| compound | symmetry | method | VBM offset between the two spin channels [eV] | energy separation between the spin-up and spin-down conduction band minima [eV] |
|---|---|---|---|---|
| rhombohedral Y$_3$CrO$_6$ | R$\bar{3}$ | r²SCAN+U | 1.14 | 0.55 |